Compound & Functional & Remark & Result \\
\hline
Al-Si-O-N glass (cation ratio Al:Si = 70:30, N/(N+O) = 0.39) & r2SCAN+rVV10 & a learned potential made the glass; this method failed its lab check; its conductivities tend to be low & Allen–Feldman κ at 600 K 1.75 W/(m K) \\
AlZrSiO$_{x}$ glass (Al:Zr:Si = 38:35:27) & r²SCAN & a learned potential made the glass & static relative permittivity 11.069 \\
SiCaPO$_{x}$ glass (Si:Ca:P = 51:31:18) & r2SCAN+rVV10 & a learned potential made the glass & 300 K min. thermal conductivity (Cahill-Pohl) 0.95 W/(m K); Cahill–Pohl κ$_{min}$(T → ∞) 1.1 W/(m K); longitudinal wave velocity 5.21 km s⁻¹; v$_{T}$ 2.97 km s⁻¹ \\
germanium silicon oxide glass (Si/(Ge+Si) = 0.42) & r2SCAN+rVV10 & a learned potential made the glass & average Ge Born effective charge Z* 3.22 e; average O Born effective charge Z* -1.62 e; average Si Born effective charge Z* 3.28 e \\